r2SCAN+rVV10 gives ZrSrNa₂Cl₈ (No. 10) an E above hull of 62 meV per atom, a cohesive energy per atom of 4.03 eV per atom and a calculated density of 2.57 g/cm^3. DFT-HSE06 gives RuTa4S8 (P63/mmc) a computed Eg (with SOC) of 0.00 eV. r2SCAN+SOC predicts that SrWN3 (P1) has an energy separation of the spin-split valence bands of 34 meV and an energy separation of the spin-split conduction bands of 130 meV. r2SCAN+U predicts that MgMnVP₂O₈F₂ (No. 2) has a ratio of bulk to shear moduli (K/G) of 1.77, a P-wave velocity VP of 7.47 km/s, a transverse acoustic velocity of 4.24 km/s, an average acoustic velocity of 4.71 km/s, a Debye temp. of 615 K and a glass limit of κ_lat of 1.7 W/m-K. r2SCAN+U gives V₅CaO₇ (No. 14) a largest local spin moment inside an integration sphere of 2.07 μB. r2SCAN+U+rVV10 gives VNa₂RbCl₆ (No. 146) a spontaneous magnetization of 0.089 T. DFT-r2SCAN gives MoCrRb₂N₄ (No. 146) a magnetic moment per atom of 0.00 μB/atom. DFT-r2SCAN predicts that Li2BiIO6 (R-3) has a formation enthalpy of -1.21 eV per atom. DFT-r2SCAN predicts that GdLa₃O₄Cl₄ (No. 25) has a TN of 0.51 K, a mean-field estimate of the ordering temperature of 1.9 K, an asymptotic Curie temperature of -1.6 K, a bandwidth of spin-wave excitations of 0.15 meV and a highest magnon speed of 0.080 km/s. DFT-r2SCAN gives Pt₃Sr₂ (No. 64) a bulk modulus K of 90 GPa. DFT-r2SCAN predicts that Au₄Ag₃Pd₄ (No. 71) has a palladium 4d density of states at the Fermi energy per eV per palladium atom of 0.50, a silver 4d density of states at the Fermi energy per eV per silver atom of 0.043 and a gold 5d density of states at the Fermi energy per eV per gold atom of 0.085. DFT-r2SCAN predicts that Ba(N3)2 (P21/m) has a valence-band separation Ev1 − Ev2 of 0.03 eV.